Computed values

| crystal | case | functional | remark | result |
|---|---|---|---|---|
| a free-standing (011) film of 8 cation layers cut from polar orthorhombic (Pca21) HfO2 | polar axis c, with 3 × (O replaced by 2 F) on each face per 37 Å² cell | r2SCAN+rVV10 | not checked against measurements; the k-mesh can miss a band edge | electron affinity (EA) based on the bulk conduction band edge, on the face with positive polarisation charge 4.01 eV |
| Pca2_1 Hf₀.₅Zr₀.₅O₂ (101) slab in vacuum (8 cation layers) | P along c, Hf and Zr ordered on alternate planes, F substituted for 2 O per 37 Å² on each face, 2 F per O removed | one-shot HSE06 on r2SCAN+rVV10 orbitals and geometries | not checked against measurements; it may have no barrier to the lower form; only metastable; the k-mesh can miss a band edge | P+ surface electron affinity 3.98 eV |
| free-standing (011) slab of monoclinic (P21/c) ZrO₂ with 8 cation layers | both surfaces substituted, each with 1 × (3 O → 2 N) per 38 Å² | r2SCAN+rVV10 | not checked against measurements; the k-mesh can miss a band edge | depth of the conduction band minimum below the vacuum level, averaged over both faces 1.44 eV; theoretical VBM–CBM gap (counting any surface states) 3.83 eV |